DFT results

1. Hf2TaW3Sn2 (Cm): PET-OMat-S (machine-learned potential) shear modulus (Hill average) 56.14 GPa, Young's modulus (Hill average) 151.1 GPa, highest zone-centre vibration of the computed cell 218.5 cm⁻¹, energy of mixing from HfW2Sn and HfTa2Sn in the P21/m structure -18.79 meV/atom, Poisson's ratio (Hill average) 0.346, longitudinal speed of sound in a polycrystal 4.082 km/s
2. VTa4NbC6 (P-3m1, #164): r2SCAN density of states within about 0.4 eV of the Fermi level 0.352 states/eV per atom
3. MgCd2ZnS4 (R3m, #160), (11-20) surface, d_slab = 10.0 Å: HISS (remark: doubtful: it includes the strain energy of another functional's geometry) surface energy 0.48 J/m²
4. CoAl3 (P-3m1, #164), (11-20) surface, d_slab = 8.4 Å: BLYP net moment 0.15 μB per atom
5. B20 CoSi (P213, #198), In incorporated on the Co sublattice, 1/16 substitution: SOGGA11 substitution energy 4.40 eV
6. CdBr2, Tl substituting for Cd in a sheet, 1 in 12: r²SCAN+rVV10 ionization potential 6.30 eV
7. Hf4S4SeTe3 (P3m1, #156), P incorporated on the S sublattice (site 2 of 4), 1/12 substitution: r²SCAN+D3(BJ) lattice constant a 3.754 Å, lattice constant c 24.90 Å, mean distance from the doped site to its 3 nearest neighbours 2.540 Å, change in volume per atom -1.155 %
8. Mn4Co2SiGe (P-4m2, #115): r2SCAN (remark: doubtful: the cells may be in different spin or electronic states, so their differences needn't come from the stated change) energy of mixing from Mn2CoGe and Mn2CoSi in the F-43m structure -27.36 meV/atom
9. BaSr3Sn2O8 (Amm2): PBEsol volume 15.2 Å³ per atom
10. TlTaSe3 (Pnma, #62), (010) surface, d_slab = 5.4 Å: PBEsol ionization potential 5.77 eV
11. CsTlCu2Cl4 (I222, #23): LDA (remark: doubtful: it includes the strain energy of another functional's geometry) energy of formation -1.04 eV per atom
12. Heusler MnFe2Al (Fm-3m), (110) surface, 7.9 Å film: PBEsol (remark: not the ground state) work function 4.85 eV
13. Co6BGe2 (P-62m, #189), neutral Co antisite on the Ge site, supercell size: 27 atoms: PBEsol+DMFT largest lasting moment of a d shell in the paramagnet 0.750 μB, largest instantaneous moment of a d shell 1.602 μB
14. CsSrF3 (P4/mbm, #127), neutral Sr antisite on the Cs site, 40 atoms per supercell, pure elements as reference: HSE06 (remark: doubtful: it includes the strain energy of another functional's geometry) defect formation energy 1.35 eV
15. Zr3Co2Cu (P4/mmm, #123): PBEsol density of states within about 0.2 eV of the Fermi level 0.989 states/eV per atom
16. Au4Ga3Sn3 (P3m1, #156), neutral vacancy on the Au sublattice (site 4 of 4), 40 atoms per supercell, pure elements as reference: vdW-DF2 (remark: doubtful: it includes the strain energy of another functional's geometry) defect formation energy -0.74 eV